r2SCAN meta-GGA run on TaPt [Pm-3m] finished: calculated density = 18.53 g/cm^3, average nearest-neighbor distance ⟨dNN⟩ = 2.797 angstrom, a = 3.230 angstrom, avg. NN distance at the Ta site (8 neighbors) = 2.797 angstrom
r2SCAN meta-GGA run on RuCu8 [I4/mmm, #139] finished: calculated density = 9.530 g/cm^3, average nearest-neighbor distance ⟨dNN⟩ = 2.522 angstrom, a = 7.653 angstrom, c-axis lattice parameter = 3.626 angstrom, avg. NN distance at the Cu site (12 neighbors) = 2.553 angstrom
r2SCAN meta-GGA run on Sc4Pd3Au [Pm, #6] finished: calculated density = 7.625 g/cm^3, average nearest-neighbor distance ⟨dNN⟩ = 2.723 angstrom, a = 5.237 angstrom, lattice constant b = 4.515 angstrom, c-axis lattice parameter = 6.412 angstrom, conventional unit-cell parameter β = 90.55 deg
GGA-PBEsol run on ErCu2As2 [P-3m1] finished: calculated density = 8.253 g/cm^3, average nearest-neighbor distance ⟨dNN⟩ = 2.492 angstrom, a = 3.999 angstrom, c-axis lattice parameter = 6.454 angstrom, avg. NN distance at the Er site (6 neighbors) = 2.858 angstrom
GGA-PBEsol run on ScAu6Zn [Cm, #8] finished: calculated density = 15.82 g/cm^3, average nearest-neighbor distance ⟨dNN⟩ = 2.840 angstrom, a = 11.56 angstrom, lattice constant b = 8.138 angstrom, c-axis lattice parameter = 9.170 angstrom, conventional unit-cell parameter β = 109.4 deg
r2SCAN+rVV10 run on CdI2-type SnSe2 finished: calculated density = 5.816 g/cm^3, average nearest-neighbor distance ⟨dNN⟩ = 2.713 angstrom, a = 3.826 angstrom, c-axis lattice parameter = 6.232 angstrom, minimum pair distance r_min around Sn sites = 2.713 angstrom; vs experiment: density = 6.01 g/cm³ (trigonal), a = 3.81, c = 6.14 Å (single crystal)
r2SCAN meta-GGA run on Ni2Co3In3 [P-62m, #189] finished: calculated density = 8.714 g/cm^3, average nearest-neighbor distance ⟨dNN⟩ = 2.507 angstrom, a = 5.995 angstrom, c-axis lattice parameter = 3.910 angstrom, avg. NN distance at the Ni site (9 neighbors) = 2.611 angstrom
r2SCAN meta-GGA run on K2ZrTaN6 [P4/mmm, #123], P4/mmm configuration, 33% heteroatomic pairs finished: calculated density = 4.829 g/cm^3, average nearest-neighbor distance ⟨dNN⟩ = 2.253 angstrom
HSE06 hybrid DFT run on CsInMo2O8 [P-3m1, #164] finished: calculated density = 3.798 g/cm^3, average nearest-neighbor distance ⟨dNN⟩ = 1.911 angstrom, a = 5.878 angstrom, c-axis lattice parameter = 8.293 angstrom, avg. NN distance at the Cs site (20 neighbors) = 3.685 angstrom
r2SCAN meta-GGA run on TiWGe [P4/nmm, #129] finished: calculated density = 10.42 g/cm^3, average nearest-neighbor distance ⟨dNN⟩ = 2.596 angstrom, a = 3.718 angstrom, c-axis lattice parameter = 7.019 angstrom, avg. NN distance at the Ti site (5 neighbors) = 2.653 angstrom
r2SCAN meta-GGA run on PdNiSi [P4/nmm, #129] finished: calculated density = 8.498 g/cm^3, average nearest-neighbor distance ⟨dNN⟩ = 2.320 angstrom, a = 3.534 angstrom, c-axis lattice parameter = 6.045 angstrom, avg. NN distance at the Pd site (13 neighbors) = 2.774 angstrom
r2SCAN+D3(BJ) run on ZrSb2O6F2 [P-3m1, #164] finished: calculated density = 4.866 g/cm^3, a = 6.111 angstrom, c-axis lattice parameter = 4.945 angstrom
r2SCAN meta-GGA run on Nb4TiC3 [P63/mmc, #194] finished: calculated density = 7.112 g/cm^3, average nearest-neighbor distance ⟨dNN⟩ = 2.302 angstrom, a = 3.131 angstrom, c-axis lattice parameter = 25.05 angstrom, avg. NN distance at the Ti site (12 neighbors) = 3.076 angstrom
r2SCAN+rVV10 run on WNb3S7Te [Pm, #6] finished: calculated density = 5.547 g/cm^3, average nearest-neighbor distance ⟨dNN⟩ = 2.469 angstrom, a = 5.787 angstrom, lattice constant b = 3.346 angstrom, c-axis lattice parameter = 12.59 angstrom, conventional unit-cell parameter β = 90.33 deg
rev-vdW-DF2 run on Hf3TaS5Te3 [P3m1] finished: calculated density = 7.277 g/cm^3, average nearest-neighbor distance ⟨dNN⟩ = 2.609 angstrom, a = 3.644 angstrom, c-axis lattice parameter = 25.00 angstrom, avg. NN distance at the Ta site (3 neighbors) = 2.501 angstrom
GGA-PBEsol run on PtAuF4 [C2/m, #12] finished: calculated density = 8.235 g/cm^3, average nearest-neighbor distance ⟨dNN⟩ = 1.963 angstrom, a = 6.962 angstrom, conventional unit-cell parameter β = 107.9 deg